Calculated properties

compound  space group  method  remark  E_form [eV atom⁻¹]  measured
RuAsSb  Pmn21  rev-vdW-DF2  -  -0.17  -
ordered AgHgCl1.5Br0.5  Pmm2  GGA-PBE  -  -0.39  -
CsSnClI2  P4/mmm  DFT-LDA  doubtful: it includes the strain energy of another functional's geometry  -1.45  -
GeSiCSn  R3m  LAK  doubtful: it includes the strain energy of another functional's geometry  0.59  -
AlB3N2As2  Cm  PET-MAD-S 1.6 (machine-learned potential)  -  -0.22  -
ordered Cd0.25Zn0.75Se0.75Te0.25  Pmm2  GGA-PBE  -  -0.61  -
GaSn4  Ccce  GGA-PBEsol  -  0.03  -
rock-salt GeS  -  GGA-PBE  -  -0.22  GeS (Pnma): formation enthalpy = -69 kJ/mol (298 K)